According to r2SCAN, Co2 Rh7 [P-31m, no. 162] has a magnetization M of 0.0 μB per atom. According to r²SCAN+U, Ba1 Cu3 O12 Ti4 [Im-3, no. 204] has a magnetization M of 0.0 μB per atom. According to r2SCAN, Al3 Mo1 [Immm, no. 71] has a magnetization M of 0.0 μB per atom. At the r²SCAN+U level, Ba2 Cs1 O6 Pu1 [P21/c, no. 14] shows a magnetization M of 0.1 μB per atom. According to r2SCAN, Mn1 Pd5 Pt6 [Immm, no. 71] has a magnetization M of 0.0 μB per atom. According to r2SCAN, Cr1 Mn2 [P63/mmc, no. 194] has a magnetization M of 0.0 μB per atom. At the r²SCAN+U level, Ge1 Ir1 Ni1 O6 [P-31c, no. 163] shows a magnetization M of 0.0 μB per atom. According to r²SCAN+U, Fe5 O32 V14 [P1, no. 1] has a magnetization M of 0.2 μB per atom. According to r²SCAN+U, beta-Fe2Mo3O12 has a magnetization M of 0.0 μB per atom. At the r2SCAN level, Cu3 F6 K1 [P1, no. 1] shows a magnetization M of 0.2 μB per atom. At the r²SCAN+U level, O4 Pu1 Th1 [R-3m, no. 166] shows a magnetization M of 0.7 μB per atom. At the r²SCAN+rVV10 level, As2 K1 Rb2 [C2/c, no. 15] shows a magnetization M of 0.2 μB per atom. At the r2SCAN level, In5 Ti2 Zr1 [I4/mmm, no. 139] shows a magnetization M of 0.0 μB per atom. At the r2SCAN level, Sc3 Ti1 [Pmm2, no. 25] shows a magnetization M of 0.0 μB per atom. According to r2SCAN, Ti4Cu2O [Fd-3m] has a magnetization M of 0.3 μB per atom. At the r2SCAN level, Co3 Ge1 [Fm-3m, no. 225] shows a magnetization M of 1.1 μB per atom.